{"formula": "gas-phase reaction SiH3(NMe2) → SiH3 + NMe2", "xc": "a collision-limit estimate on ωB97M(2)//PBE0-D3(BJ)", "remark": "not checked against measurements", "log10 of an upper bound on the high-pressure rate constant in s⁻¹ (200 °C)": -23.2, "log10 of an upper bound on the high-pressure rate constant in s⁻¹ (300 °C)": -16.0, "log10 of an upper bound on the high-pressure rate constant in s⁻¹ (400 °C)": -10.9}